First-principles data

With GGA-PBEsol, we obtain for the Mg solute atom at the (111) surface of Cu (space group Fm-3m) (unreconstructed, with the B step (close-packed, with a triangular microfacet), on the vicinal (332) surface with terraces 11.7 Å wide, one Mg per 7.6 Å of step, with Mg in place of a step-edge Cu atom) (remark: converged only to about 0.04 eV) a work function change relative to the clean surface of -0.22 eV.